{"compound": "vacuum-separated ZrO₂ (100) slab containing 6 cation planes and constructed from the non-centrosymmetric orthorhombic structure (space group Pca2_1)", "system": "clean 1×2 slab, polar direction c, 1 V_O and 1 substitutional Be on Zr sites per 51 Å² cell, dopants in cation layer 1 (surface)", "method": "LDA on r²SCAN+rVV10 geometries", "remark": "not checked against measurements", "dopant solution energy per Be atom, wurtzite BeO consumed and monoclinic ZrO₂ released [eV per Be]": 0.260, "dopant-induced shift in the vacuum-level step ΔE_vac (dopant side minus far side) [eV]": 0.06}